Within revPBE, the (110) surface of MnCoPdNi (space group Pmm2) (4.2 Å film) (remark: doubtful: it includes the strain energy of another functional's geometry) is found to have an E$_{surf}$ of 1.7 J m⁻².
LuSiGeNbO$_{8}$ (space group I$\bar{4}$m2, no. 119) was studied in PBE, where its electron effective mass m* equals 2.53 m_e.
Within r²SCAN, a (100)-oriented HfZrC surface (space group Pmn2$_{1}$, no. 31) (thickness t = 5.0 Å) is found to have a mean density of states in a window of roughly ±0.2 eV centred on E$_{F}$ of 0.648 states/eV per atom.
Within PBE, a sheet of W3S4Se2 (space group Cm) (1 layer) (remark: doubtful) is found to have an ionisation energy of 5.7 eV.
Within PBE, LaLuO$_{3}$ (space group P3m1, no. 156) is found to have a total (electronic + ionic) dielectric constant of 24. In experiments on LaLuO3 (perovskite, Pnma), the static permittivity is 22 (single crystal).
Within PBE, N substituting for O (next to 1 Ge and 2 Hf) in HfGeO4 (space group Cmmm) (12.5% N) is found to have a net spin magnetization integrated over the cell of 1 μ_B and a maximum local spin moment of 0.549 μ_B.
Within PBE+D3(BJ), NbMoS4 (space group Cm) (remark: doubtful) is found to have a mean density of states in a window of roughly ±0.4 eV centred on E$_{F}$ of 0.438 states/eV per atom.
Within PBEsol, a (001)-oriented SrPtSi surface (space group P2$_{1}$3, no. 198) (thickness t = 6.5 Å) is found to have a mean nearest-neighbour (NN) spacing of 2.542 Å, a z$_{max}$ − z$_{min}$ of the slab's atomic positions of 5.050 Å and a minimum distance between any two atoms of 2.278 Å.
Within PBE, Pb$_{6}$S$_{3}$SeTe$_{2}$ (space group C2/m, no. 12) is found to have a cell volume per atom of 30 Å³ per atom.
FeCoPtNi (space group Pmmm) was studied in PET-OMat-S (machine-learned potential), where its Hill shear modulus equals 96.30 GPa, its E$_{Hill}$ equals 244.9 GPa and its Poisson's ratio ν$_{H}$ in the Hill approximation equals 0.271.
Within PBEsol, a (110)-oriented TaWMo surface (space group I4mm, no. 107) (thickness t = 9.0 Å) is found to have a workfunction of 4.7 eV.
luzonite-type AlGa$_{3}$As$_{4}$ was studied in PBEsol (remark: doubtful), where its total (electronic + ionic) dielectric constant equals 15.
Within PBE, N replacing O (N$_{\mathrm{O}}$) (3-fold site) in ferroelectric orthorhombic ZrO$_{2}$ (doped with 12.5% nitrogen) is found to have a net spin magnetization integrated over the cell of 1 μ_B and a maximum local spin moment of 0.270 μ_B.
MgZnGeO$_{4}$ (space group Imma, no. 74) was studied in LDA (remark: doubtful: it includes the strain energy of another functional's geometry), where its ΔE$_{f}$ equals -2.2 eV per atom.
Within MEAM (force field), a (111)-oriented body-centered cubic Mo surface (thickness t = 5.4 Å) is found to have an E$_{surf}$ of 3.0 J m⁻². Measurements on Mo (bcc, Im-3m) find a mean surface energy of 2.2 J/m².
a (100)-oriented LaRu$_{2}$Si$_{2}$ surface (space group I4/mmm, no. 139) (thickness t = 4.2 Å) was studied in r²SCAN, where its workfunction equals 4.1 eV.